Calculations on Ru2Ni (space group Cmcm) with DFT (PBEsol) yield a ΔH_f of 0.05 eV per atom. With r2SCAN meta-GGA, we obtain for YW4Cu3O12 (space group Im-3, cubic) a ΔH_f of -1.81 eV per atom. With DFT (PBEsol), we obtain for Pd2AuSn4 (space group R-3m, rhombohedral) a ΔH_f of -0.41 eV per atom. With DFT (PBEsol), we obtain for Ba2SnBiO6 (space group Fm-3m) a ΔH_f of -2.07 eV per atom. Calculations on Sr3Ca3Sn10 (space group C2) with HSE06 hybrid DFT yield a ΔH_f of -0.52 eV per atom. With SevenNet-l3i5 (machine-learned potential), we obtain for Ni2CuAl2 (space group P3m1, trigonal) a ΔH_f of -0.40 eV per atom. Calculations on Cs5AgBr4 (space group I4/mmm) with r2SCAN meta-GGA yield a ΔH_f of -1.66 eV per atom. Calculations on Ba2SrMgSi2 (space group Pmc21) with MACE-MPA-0 (machine-learned potential) yield a ΔH_f of -0.33 eV per atom. Calculations on RbCuTe3 (space group C2/c, monoclinic) with r2SCAN+SOC yield a ΔH_f of -0.44 eV per atom. Calculations on NiCu2Zn3 (space group P-3m1, trigonal) with HSE06 hybrid DFT (remark: doubtful: it includes the strain energy of another functional's geometry) yield a ΔH_f of -0.15 eV per atom. Calculations on ScURe4 (space group P63mc, hexagonal) with mBEEF (remark: doubtful: it includes the strain energy of another functional's geometry) yield a ΔH_f of -0.02 eV per atom. Calculations on LiCdBO3 (space group P-1, triclinic) with DFT (PBEsol) yield a ΔH_f of -1.99 eV per atom. With DFT (PBEsol), we obtain for ordered Mg0.4Cd0.6Se0.4Te0.6 (space group I-4m2, tetragonal) a ΔH_f of -0.62 eV per atom. Calculations on TaW7 (space group Pm-3, cubic) with BEEF-vdW yield a ΔH_f of 0.11 eV per atom. Calculations on Cs2RuCl4Br2 (space group I4/mmm, tetragonal) with DFT-LDA yield a ΔH_f of -1.42 eV per atom. With PET-OMat-S (machine-learned potential), we obtain for TiV4Mo (space group Cmmm, orthorhombic) a ΔH_f of -0.02 eV per atom. Calculations on ScNiSn (space group F-43m, cubic) with HSE06 hybrid DFT (remark: doubtful: it includes the strain energy of another functional's geometry) yield a ΔH_f of -0.69 eV per atom. With r2SCAN+SOC, we obtain for MgScZnIn (space group F-43m) (remark: doubtful: it includes the strain energy of another functional's geometry) a ΔH_f of -0.32 eV per atom. Calculations on Pt3Au2Cu4 (space group C2/m, monoclinic) with DFT (PBEsol) yield a ΔH_f of -0.08 eV per atom. Calculations on Ni3Sb2As2 (space group P21/c, monoclinic) with DFT-LDA (remark: doubtful: it includes the strain energy of another functional's geometry) yield a ΔH_f of -0.27 eV per atom. Calculations on Sc4Y4As4Bi3Sb (space group R3m, rhombohedral) with r2SCAN meta-GGA yield a ΔH_f of -1.36 eV per atom. With MS2, we obtain for Y3MnAl3Si2 (space group P-62m, hexagonal) a ΔH_f of -0.63 eV per atom. With SOGGA, we obtain for TiCo8 (space group I4/mmm, tetragonal) (remark: doubtful: it includes the strain energy of another functional's geometry) a ΔH_f of -0.09 eV per atom. Calculations on HfTiIrAl8 (space group I4/mmm, tetragonal) with TM (remark: doubtful: it includes the strain energy of another functional's geometry) yield a ΔH_f of -0.45 eV per atom.